Calculations on BaAl2Si2 (barium aluminum silicide) (I4/mmm, No. 139) with r²SCAN yield a fraction of incident solar radiation absorbed by a flat surface of 57 %, a plasmonic figure of merit −ε′/ε″ at 532 nm of 0.00, a R at 532 nm of 47 %, a luminous transmittance in daylight (10 nm film) of 25 % and a polarization contrast in reflectance at 532 nm of 2 points.

With r2SCAN+rVV10, we obtain for gallium monosulfide (GaS) (R-3m, No. 166) a calculated E_P at the smallest direct gap of 2.44 eV.

With r²SCAN, we obtain for elpasolite caesium silver antimony chloride a maximum eigenvalue of the hole effective-mass tensor of 0.479 m_0, an energy separation to the next band at the valence band maximum of 1.28 eV, a max(m_e*, m_h*) over all directions of 0.48 m_0 and a larger of the electron and hole density-of-states effective masses of 1.32 m_0.

Calculations on fluorite-type scandium(II) hydride (element: Sc) with PBEsol, harmonic yield a lowest Γ-point optical phonon frequency (PBEsol, negative if imaginary) of 1022 cm^-1, a highest zone-centre vibrational frequency in PBEsol neglecting LO–TO splitting of 1208 cm^-1, a min ω_ph(q) over cell-doubling q (PBEsol, < 0 if imaginary) of 173 cm^-1, a largest imaginary phonon frequency from PBEsol (shown as negative, 0 if none) of 0 cm^-1, a maximum phonon frequency (PBEsol) of 1240 cm^-1 and a mean vibrational frequency calculated with the PBEsol functional of 813 cm^-1.

With rev-vdW-DF2, we obtain for LaBi2Te (lanthanum bismuth telluride) (Cmcm, No. 63) a volume per atom of 33.5 Å³ per atom.

Calculations on BaSb2 (barium antimonide) (P2_1/m, No. 11) with r2SCAN+rVV10 yield a magnetization M of 0.00 μ_B/atom.

With r²SCAN, we obtain for LiAl(TeO3)2 (P2_1, No. 4) a magnetization M of 0.00 μ_B/atom.

With PBEsol, Reuss's bound at 300 K, we obtain for schiavinatoite (NbBO4) a bulk modulus in the Reuss approximation at 300 K calculated with the PBEsol functional of 257 GPa.